[r2SCAN+rVV10] hydroxylated α-cristobalite SiO2(101) (single silanols, 4.9 OH/nm²), band of the O-H stretch of OH bonded to Si (one mode per cell) at the reacting site after the step O-HfCl3* + NH3 → O-HfCl2(NH2)* + HCl (earlier: HfCl4 binds at O-H and loses Cl as HCl), 1.6 nm² surface cell (remark: not checked against measurements; the product may have lower forms): infrared band strength per cell for out-of-plane polarisation = 6.1 km/mol
[r2SCAN+rVV10] pristine Si(001)(2×1), band of the bend of SiH bonded to two Cl and Ge (the higher in wavenumber of 2 such; one mode per cell) at the reacting site after the step SiH2Cl2(g) → SiHCl2* + H* (at the two atoms of one dimer (bare Ge and bare Ge)), 2.4 nm² surface cell (remark: not checked against measurements; this method's intensities are noisy on Si and Ge, and weak ones by twofold or more; the product may have lower forms): infrared band strength per cell for out-of-plane polarisation = 0.1 km/mol